| Formula | Space group | Functional | Average on-site IFC (Ca) [N/m] | Average on-site IFC (Y) [N/m] | Average on-site IFC (Au) [N/m] | Average on-site IFC (Te) [N/m] |
|---|---|---|---|---|---|---|
| AuYCaTe3 | No. 11 | r2SCAN+rVV10 | 52 | 105 | 42 | 87 |